Computed values

Zn4Sr2Ba (space group No. 71) / PET-OMat-S (machine-learned potential) (remark: without LO-TO splitting) / top zone-centre optical mode 138 cm^-1
MnZrF6 (space group R-3) / DFT (PBEsol) (remark: without LO-TO splitting) / top zone-centre optical mode 630 cm^-1
CoNbSi (space group No. 216), fixed MoCoSi cell / DFT (r2SCAN) (remark: without LO-TO splitting) / top zone-centre optical mode 361 cm^-1
GaCuPd2 (space group No. 123), (001) biaxial strain, ε_∥ = +1.6%, ε_⊥ = 0 / DFT (PBEsol) (remark: without LO-TO splitting) / top zone-centre optical mode 214 cm^-1
Zn2PN3 (space group No. 64) / PET-OMAD-S (machine-learned potential) (remark: without LO-TO splitting) / top zone-centre optical mode 1115 cm^-1
HfTiNi (space group Pnma) / hybrid DFT (HSE06) (remark: without LO-TO splitting) / top zone-centre optical mode 283 cm^-1
IrGe (space group C2/m) / DFT (r2SCAN) (remark: without LO-TO splitting) / top zone-centre optical mode 294 cm^-1
Cu4TlRbCl4I2 (space group No. 6) / PET-MAD-S 1.6 (machine-learned potential) (remark: without LO-TO splitting) / top zone-centre optical mode 239 cm^-1
GaBaGeF (space group No. 129) / PET-MAD-S 1.6 (machine-learned potential) (remark: without LO-TO splitting) / top zone-centre optical mode 263 cm^-1
Ba3NbFe2S9 (space group P-3m1) / PET-OMat-S (machine-learned potential) (remark: without LO-TO splitting) / top zone-centre optical mode 378 cm^-1
La2CCl2 (space group No. 164) / rVV10 (remark: without LO-TO splitting) / top zone-centre optical mode 426 cm^-1
NiTi4InSe8 (space group No. 216) / DFT (r2SCAN) (remark: doubtful; without LO-TO splitting) / top zone-centre optical mode 291 cm^-1
W5Ti3 (space group No. 229) / hybrid DFT (HSE06) (remark: without LO-TO splitting) / top zone-centre optical mode 297 cm^-1
Ta2ZrSiC4 (space group No. 156) / HISS (remark: without LO-TO splitting) / top zone-centre optical mode 752 cm^-1
TlLuTe2 (space group P63/mmc) / CAM-B3LYP+SOC (remark: without LO-TO splitting) / top zone-centre optical mode 160 cm^-1
Co6In5Al (space group Cmmm) / MACE-MPA-0 (machine-learned potential) (remark: without LO-TO splitting) / top zone-centre optical mode 256 cm^-1